Cd6SSeTe4 (P3m1, no. 156); DFT (LDA); theoretical ε(lowest unoccupied) − ε(highest occupied): 0.048 eV
Pb6SeS2Br6 (C2/m); DFT-HSE06 (remark: doubtful: it includes the strain energy of another functional's geometry); alloy formation enthalpy from the R-3m parent compounds Pb2SeBr2 and Pb2SBr2: 1.630 meV atom⁻¹
Ni3BaP2(100) surface (C2/m, no. 12), thickness t = 6.6 Å; DFT-HSE06; theoretical band gap: 0.00 eV
ScTi3In3 (P63/m), (0001) surface, 11.7 Å film; r2SCAN+D3(BJ)-ATM (remark: doubtful: it includes the strain energy of another functional's geometry); surface energy: 1.45 J/m2
MnMo2V6(010) surface (C2/m, no. 12), thickness t = 8.5 Å; MACE-MPA-0 (machine-learned potential); surface energy: 2.58 J/m2
Cu2AgSbTe4 (I-42m, no. 121), neutral V_{Ag}, calculated in a cell of 40 atoms; r2SCAN+SOC; electronic DOS in a window of about ±0.4 eV centered on the Fermi energy: 0.324 states/eV per atom
ZnNi2Sc (P4/mmm, no. 123); DFT-r2SCAN; average volume per atom: 13.6 Å3/atom
Nb5Te4 (I4/m, no. 87), Bi_{Nb} (12-fold site), 1/15 substitution; LAK (remark: doubtful: it includes the strain energy of another functional's geometry); ΔE_sub: 2.35 eV
InPtRhHf(100) surface (I-4m2, no. 119), thickness t = 4.2 Å; DFT-HSE06 (remark: doubtful: it includes the strain energy of another functional's geometry); surface energy: 1.65 J/m2
IrRu2Sc3, (10-10)-oriented film, ~8 Å slab cut parallel to {211} of the cubic parent structure, with Rh occupying the outermost Ir sites; DFT-HSE06; vacuum work function: 3.58 eV
ordered Sc0.5In0.25Al0.25N (Cmmm, no. 65), Hf_{Sc}, 1/8 substitution; DFT-PBEsol; ΔE_sub: 0.42 eV
La2H2Cl3I (P3m1, no. 156), F_{Cl} (site 2 of 3), 1/12 substitution; r2SCAN+D3(BJ); ΔE_sub: -1.60 eV